Calculated properties

compound	system	functional	remark	result
Σ39 (752)[-111] symmetric tilt grain boundary in CsCl-type NiAl	-	r2SCAN	not checked against measurements; the cut leaves faces that lie above the crystal's plain ones	ideal work of separation 2.97 J/m²
the Σ53 (950)[001] symmetric tilt grain boundary in bcc Mo	-	PBEsol	not checked against measurements	ideal work of separation 4.72 J/m²
Σ9 (7 7 10)/(-1 -1 14)[1-10] asymmetric tilt grain boundary in bcc W	-	PBEsol	not checked against measurements	ideal work of separation 5.33 J/m²
(303̄2) twin in WC-type MoP	-	PBEsol	not checked against measurements	ideal work of separation 3.07 J/m²
the fcc Cu(111) / 7.5 Si atoms per nm² / fcc Cu(111) junction	listed from the bottom up, close-packed rows parallel, the two leads twinned	r2SCAN	this method missed its lab check; an idealized interface; the parted faces rebuild; a lower structure may exist	work of separation for the easiest cleavage plane 2.47 J/m²
(320) symmetric tilt boundary with a Σ13 misorientation about [001] in face-centred cubic Rh	-	r2SCAN	not checked against measurements	ideal work of separation 3.97 J/m²
Σ75 (7-51)[11-2] symmetric tilt grain boundary in fcc Au	-	RPBE	not checked against measurements; a lower structure may exist; the work of separation may be too high; may not be converged; may depend on the cell's size; the boundary is a wide layer	ideal work of separation 1.10 J/m²
Σ3 (441)/(225)[11̄0] ATGB in fcc Al	-	PBEsol	not checked against measurements	ideal work of separation 2.03 J/m²